DFT results

[optB88-vdW//rev-vdW-DF2] reaction Ru(Me-amd)2(CO)2* → Ru(Me-amd)(CO)2* + Me-amd* on Ru(10-15) precovered with 17.7 Si per nm², 1.69 nm² cell, Me-amd: N,N'-dimethylacetamidinate (remark: the same calculation in rev-vdW-DF2 missed its lab check on clean surfaces' barriers; the surface itself rearranges; the layer rearranges into a lower form than its reference; the layer is metastable; DFT didn't follow the whole path): ETS − E(separately adsorbed products) = 2.98 eV
[RPBE//rev-vdW-DF2] Si2H6* → SiH3SiH2* + H* step on a CoSi(100) slab with Co/Si termination and 2.6 acac per nm² already adsorbed, 1.56 nm² cell, acac: acetylacetonate: ETS − E(separately adsorbed products) = 0.50 eV, ETS relative to the gas-phase reactant = 0.33 eV